Calculations on orthorhombic manganese phosphide [Pnma, no. 62] with r2SCAN yield a mass density of 5.78 g/cc, a ΔE vs. competing phases of -54 meV atom⁻¹, a cohesion energy of 3.87 eV atom⁻¹ and a density of states at the Fermi level of 0.47 per eV per atom. When MnP (Pnma) is measured, the density is 5.71 g/cm³.
With r2SCAN+rVV10, we obtain for antifluorite lithium telluride [Fm-3m, no. 225] a mass density of 3.45 g/cc, a ΔE vs. competing phases of -243 meV atom⁻¹ and a cohesion energy of 3.09 eV atom⁻¹. As measured, Li2Te (Fm-3m) has a density of 3.39 g/cm³ (fluorite, X-ray) and a cohesive energy of 2.97 eV per atom (heats of formation).
With r2SCAN+rVV10, we obtain for Hg3ZrTe2Br6 [C2/c, no. 15] a mass density of 6.18 g/cc, a ΔE vs. competing phases of -17 meV atom⁻¹ and a cohesion energy of 2.76 eV atom⁻¹.
With r2SCAN, we obtain for NaAuF2 [R-3m, no. 166] a mass density of 7.17 g/cc, a ΔE vs. competing phases of 51 meV atom⁻¹ and a cohesion energy of 3.45 eV atom⁻¹.